First-principles data

Compound, Space group, Case, Method, Density of states within about 0.2 eV of the Fermi level [states/eV per atom]
Ti4N3, I4/mmm, -, rev-vdW-DF2, 0.555
TiVCr, Imma, on the lattice of TiTaCr, HSEsol, 0.714